Calculated properties

crystal & space group & system & functional & remark & result \\
\hline
Ti2Si3C5 & Cm & - & PBEsol & - & V/N 11.3 Å³/atom \\
Mg4La2AuAg & Amm2 & - & HSE06 & - & calculated energy gap 0.00 eV \\
Y3Co2Sn3(010) surface & C2/m & film thickness 4.3 Å & AM05 & - & work function 3.66 eV \\
Ta2Sn3S2Se8 & P3m1 & neutral vacancy on the Se sublattice (V_Se) (site 3 of 8), 45-atom supercell, referenced to the pure elements & SCAN+rVV10 & doubtful: it includes the strain energy of another functional's geometry & energy of formation 2.12 eV \\